Simulation summary

Formula	Space group	System	Method	Remark	Result
(NH₄)₃Zn₅In₂F₁₅	C2	-	r2SCAN	-	crystal density 4.30 g cm⁻³; E_hull (compound itself excluded from the hull) 19 meV/atom; E_coh 3.51 eV per atom
Ba2Sc2O5	Cmmm	-	r2SCAN	-	crystal density 5.25 g cm⁻³; E_hull (compound itself excluded from the hull) 40 meV/atom; E_coh 6.33 eV per atom
Ni13OsZn6Ga4	P1	(001) surface	r2SCAN	on the Ni3OsZnGa3 side of (001), C next to Os, H to Ni and Os	dissociative chemisorption energy of CH₄ with fragments on neighbouring sites at the r²SCAN level 0.01 eV
Ba3Fe2TiO8	P4/mmm	-	r2SCAN+U	-	computed E_gap 1.76 eV
Ag2CdSnTe3S	Cm	-	HSE06	-	computed minimum direct band gap 0.66 eV; computed band gap with SOC 0.54 eV
PbTh₂O₅	P4/nmm	N_O	r2SCAN+rVV10, against HSE06's band edges	-	donor transition level below the conduction band minimum 2.25 eV; acceptor level position above Ev 1.28 eV; energy depth of the deepest N-related level 1.28 eV
Sc₃Ti₂Si₃	P6₃/mcm	-	r2SCAN	-	bulk modulus 100 GPa
Sc₅Ti₄N₇	R3̄m	-	r2SCAN	-	mean atomic volume 11.8 Å³/atom
Mg₂Cd₂Te₃Se	C2	-	r2SCAN+rVV10	-	bulk modulus 43 GPa
YCuS₂	Pnma	-	the study of doping limits (r2SCAN, against HSE06's band edges)	-	VBM-referenced Fermi energy at the hole-doping limit 0.49 eV; n-type dopability limit below the conduction-band minimum (CBM) 1.24 eV
Gd₁₆Ga₈O₃₅	P1	-	r2SCAN	the magnetic order is undecided	largest atomic magnetic moment 6.87 μ_B; μ0M 0.00 T; energetic preference for ferromagnetism over the lowest-lying alternative ordering -3 meV per magnetic atom
Ca(OH)2	P-3m1	-	HSE06	-	computed minimum direct band gap 6.13 eV
V47CrGa15BC16	Pm	-	r2SCAN	-	mean atomic volume 11.9 Å³/atom
Be₂AsN₃	Cmc2₁	-	DD-RSH-CAM with spin-orbit coupling	-	computed E_gap 5.85 eV
Bi₃₁TcAs₁₆TeS₃₁	Pm	-	r2SCAN+rVV10	-	mean atomic volume 25.7 Å³/atom
LaBi₂Cu₃O₃Se₃	Pmmn	Hᵢ	the study of a defect (r2SCAN, against HSE06's band edges)	-	defect formation energy at mid-gap under the most favorable growth conditions 1.75 eV